δ′-dititanium nitride by isotropic Eliashberg theory in PBEsol => superconducting temperature by isotropic Eliashberg theory 0.0 K
tetragonal diplatinum silicide by isotropic Eliashberg theory in PBEsol => superconducting temperature by isotropic Eliashberg theory 0.0 K